compound & space group & system & theory & remark & result \\
\hline
trigonal BaLaAl$_2$Ge$_2$ & P$\bar{3}$m1 & - & DFT (PBEsol) & - & density of states within about 0.2 eV of the Fermi level 0.445 states/eV per atom; shear modulus (Hill average) 45.66 GPa; Young's modulus (Hill average) 109.6 GPa; elastic constant C11 136.8 GPa; elastic constant C12 36.96 GPa; elastic constant C13 32.95 GPa \\
BaCoSi$_2$ & - & (100) thin film, with a thickness of about 10 Å, orientation given in the ordered crystal's own axes & AM05 & - & density of states within about 0.2 eV of the Fermi level 0.788 states/eV per atom \\
hexagonal Pd$_6$SnSb$_2$ & P$\bar{6}$2m & (10$\bar{1}$0) face, 6.4 Å thin film & DFT (PBEsol) & - & density of states within about 0.2 eV of the Fermi level 0.510 states/eV per atom \\
rhombohedral ruthenium & R$\bar{3}$m & - & r²SCAN+SOC & - & density of states within about 0.2 eV of the Fermi level 0.835 states/eV per atom; mean Fermi velocity 5.543 10⁵ m/s \\
Mg$_4$PdAu$_2$ & - & (0001) thin film, with a thickness of about 15 Å, orientation given in the ordered crystal's own axes & DFT (LDA) & - & density of states within about 0.2 eV of the Fermi level 0.369 states/eV per atom \\
La2AgCu & Pmn21 & (010) surface, 22.4 Å film & hybrid DFT (HSE06) & - & density of states within about 0.2 eV of the Fermi level 0.626 states/eV per atom \\
WCrO4 & Cmmm & - & PBEsol+SOC & not the ground state & density of states within about 0.2 eV of the Fermi level 0.210 states/eV per atom; largest spin moment on one atom 2.811 μB; largest orbital moment on one atom, in size 0.050 μB \\
orthorhombic Sr$_2$PdNiAs$_4$ & Amm2 & (110) face, 7.8 Å thin film & hybrid DFT (HSE06) & - & density of states within about 0.2 eV of the Fermi level 0.351 states/eV per atom \\